Computed values

Within r2SCAN meta-GGA, orthorhombic Ta2IrB2 in No. 71 is found to have a permittivity at 633 nm (ε1) of 0.12 and a permittivity at 633 nm (ε2) of 24.